DFT results

Q: What does TASK give for Ga4AlP4Sb [Imm2, #44] (remark: doubtful)?
A: The CBM effective mass is 0.30 m_0.

Q: What does HLE17 give for In2SSe2 [Imm2, #44]?
A: The CBM effective mass is 0.23 m_0.

Task: estimate the DFT-LDA result for BaSrBiTaO6 [Cm, #8].
Answer: CBM effective mass 0.52 m_0

Task: estimate the HISS result for MnHfCl6 [R-3].
Answer: CBM effective mass 1.07 m_0

Task: estimate the GLLB-SC result for Mg2TeSe [P4/nmm, #129] (superlattice with 2/2 periodicity).
Answer: CBM effective mass 0.30 m_0

Q: What does MGGAC give for AgAl3P2Te2 [P-4m2]?
A: The CBM effective mass is 0.43 m_0.

Q: What does PBEsol+D3 give for MgZn5Te6 [Pmm2, #25]?
A: The CBM effective mass is 0.09 m_0.

Task: estimate the MS-PBEl result for Ga2AlB2N5 [Cm, #8].
Answer: CBM effective mass 0.41 m_0

Task: estimate the r²SCAN result for Mg2Ge2As3P [C2, #5].
Answer: CBM effective mass 0.13 m_0

Task: estimate the r²SCAN result for Cu2Al2SeS3 [Pm, #6].
Answer: CBM effective mass 0.70 m_0

Task: estimate the r²SCAN result for Sr2ZnPbTe4 [P2/m, #10].
Answer: CBM effective mass 0.30 m_0

Q: What does GGA-PBEsol give for LaYTl2TeS3 [Pm]?
A: The CBM effective mass is 0.96 m_0.